ZnInGaO4 [R3m, rhombohedral], titanium substitutional on indium, modeled as ordered, 1 x 10^20 defects per cm^3 of charge +1, ignoring phonon scattering by free carriers, mean over all directions by PBEsol (partly with r2SCAN force constants) + T-matrix and Boltzmann transport (remark: the same calculation in r2SCAN missed its lab check on dopants that give free carriers; the change in the bonds probably reaches beyond the atoms calculated; the real, disordered material conducts heat much less well) → phonon thermal conductivity at 300 K with the defect's mass mismatch but unchanged force constants 22.1 W/mK